Simulation summary

Li2SnO3 (100) (Cmc21, No. 36), 10.1 Å film by r²SCAN+rVV10 (remark: doubtful: it includes the strain energy of another functional's geometry) → specific surface energy 0.80 J/m2
LiCrSe2 (11-20) (P-3m1, No. 164), 10.9 Å film by r²SCAN+rVV10 → specific surface energy 1.03 J/m2
ZrSe3 (P21/m, No. 11) by HSE06 → calculated widest gap in the density of states around EF 1.084 eV, calculated HOMO-LUMO gap 1.084 eV; vs measured: optical gap 1.2 eV (ZrSe3 type, optical absorption)
Hf5NbN6 (P-6m2, No. 187), neutral Vac_Nb, 48-atom cell, from the pure elements by PET-OMAD-S (machine-learned potential) → energy of formation 3.04 eV
Cu2SiSe4 (I-42m, No. 121), neutral Vac_Cu, 35-atom cell by vdW-DF3-opt1 → mean density of states in a window of roughly ±0.4 eV centred on EF 0.731 states/eV per atom
L12 PdCu3 (Pm-3m), Re substituting for Pd, 1 in 8 by HSE06 → mean density of states in a window of roughly ±0.4 eV centred on EF 0.322 states/eV per atom
La2Pt3Ga4Al (P-4m2, No. 115), Ba_La, 1 in 8 by HSE06 → mean density of states in a window of roughly ±0.4 eV centred on EF 0.462 states/eV per atom
Zr2MoCu, thin (110)-oriented layer, about 7 Å thick, with Au for the outermost Cu by r2SCAN → work function Φ 4.28 eV